formula, symmetry, system, functional, result
ZrCu2Sn, P63/mmc, -1.2% biaxial strain in the (0001) plane, r2SCAN, "mean density of states in a window of roughly ±0.2 eV centred on E_F 0.173 states/eV per atom; total energy per atom referenced to zero strain 4.472 meV/atom; average in-plane normal stress (+ tensile, − compressive) -3.374 GPa"
rhombohedral Ir1 Ni3 Ti4, No. 166, -, LDA, mean density of states in a window of roughly ±0.2 eV centred on E_F 1.293 states/eV per atom
MgRhCuZn, Pmmm, -, LDA (VWN), mean density of states in a window of roughly ±0.2 eV centred on E_F 0.275 states/eV per atom; average Fermi velocity 6.534 10⁵ m/s
Ru3Sn4, R-3m, -, HSE06, mean density of states in a window of roughly ±0.2 eV centred on E_F 0.434 states/eV per atom
WCo2, C2/m, -, r2SCAN+rVV10, mean density of states in a window of roughly ±0.2 eV centred on E_F 1.001 states/eV per atom
orthorhombic Ag1 Fe1 Pd3, No. 63, -, PBEsol, mean density of states in a window of roughly ±0.2 eV centred on E_F 0.617 states/eV per atom; spin polarization near the Fermi level -49.98 %; maximum local spin moment 3.309 μB
NbWCoCu, Pmm2, -, PBEsol, mean density of states in a window of roughly ±0.2 eV centred on E_F 0.724 states/eV per atom; average Fermi velocity 3.497 10⁵ m/s
trigonal cadmium nitride, No. 164, -, HSE06, mean density of states in a window of roughly ±0.2 eV centred on E_F 0.062 states/eV per atom
tetragonal Mo1 Ni1 V2, No. 123, under 6 GPa, HSE06, mean density of states in a window of roughly ±0.2 eV centred on E_F 0.890 states/eV per atom; average Fermi velocity 2.917 10⁵ m/s
tetragonal Cd3 Fe4 Ge1, No. 123, keeping the Fe4Al3Ge lattice, PBEsol+SOC, mean density of states in a window of roughly ±0.2 eV centred on E_F 0.858 states/eV per atom; maximum local spin moment 1.799 μB; largest absolute orbital contribution to an atom's magnetic moment 0.062 μB
cubic Li1 Pd2 Sb1, No. 225, keeping the YPd2Sb lattice, PBEsol+SOC, mean density of states in a window of roughly ±0.2 eV centred on E_F 0.539 states/eV per atom; average Fermi velocity 5.966 10⁵ m/s
orthorhombic yttrium monocarbide, No. 63, -, HISS, mean density of states in a window of roughly ±0.2 eV centred on E_F 0.305 states/eV per atom; average Fermi velocity 5.789 10⁵ m/s